Computed values

compound & symmetry & case & theory & remark & result \\
\hline
Y2HfN3 & P-3m1 & (10-10) surface, 8.6 Å film & HSE06 & - & calculated band gap 0.00 eV \\
MnO$_{4}$Pd & C2/m & two-dimensional crystal, thickness of 2 layers & rVV10 & not the ground state & cleavage energy 0.46 J/m2 \\